{"compound": "single adsorbed Cu atom on Cu(100) surface-alloyed with In to 25% of the top layer", "method": "RPBE", "remark": "the same calculation in r2SCAN+rVV10 missed its lab check on metal adatoms; the adatom is metastable, as it's lower once it enters or rearranges the surface; the added element's arrangement is assumed", "ΔE_ads from the free atom (negative = exothermic) [eV]": -2.347}
{"compound": "gaseous MoCp2(OH)2", "system": "name: bis(cyclopentadienyl)dihydroxomolybdenum", "method": "PBE0-D3(BJ)//ωB97X-D3(BJ)", "remark": "not checked against measurements; a ground state's spin is unsure", "adiabatic EA with rearrangement of the anion [eV]": 0.71, "VDE (rearranged anion) [eV]": 2.04}
{"compound": "H-terminated Si0.5Ge0.5(100)-(2×1) with one H per dimer atom", "system": "etch step (*Si)2(*SiH)Ge(OH) + H2O(g) → (*Si)2Ge(OH)2 + *SiH2 (H2O breaking the Ge-Si dimer bond), Ge site with initial bond lengths Ge-O 1.81 Å and Ge-Si 2.40, 2.42, 2.46 Å, breaking the 2.46 Å bond, 1.22 nm² cell", "method": "transition-state theory on HSE06-D3(BJ)//r²SCAN+rVV10 with a ωB97M-V cluster correction", "remark": "r2SCAN+rVV10 missed its lab check on barriers; one random arrangement of the alloy", "common logarithm of the rate in s⁻¹ per empty site for crossing the barrier from the gas at 1 Torr and 25 °C": -16.4, "common logarithm of the rate in s⁻¹ per empty site for crossing the barrier from the gas at 1 Torr and 250 °C": -8.4, "common logarithm of the rate in s⁻¹ per empty site for crossing the barrier from the gas at 1 Torr and 600 °C": -4.0, "log10 of the elementary-step rate constant in s⁻¹ from the adsorbed state at T = 25 °C": -13.9, "log10 of the elementary-step rate constant in s⁻¹ from the adsorbed state at T = 250 °C": -2.9, "log10 of the elementary-step rate constant in s⁻¹ from the adsorbed state at T = 600 °C": 2.9}
{"compound": "oxygen vacancy (V_O) close to the interface between amorphous HfO2 and amorphous Al2O3", "system": "5.1 Å deep in the a-Al2O3 layer measured from interface 2, bonded to 3 Al", "method": "TASK", "remark": "one site in one model; not converged with the cell's size; a lower structure may be missing; the same calculation in HSE06 missed its lab check", "effective electron correlation energy, U_eff, of the defect in charge state +1 [eV]": -0.99}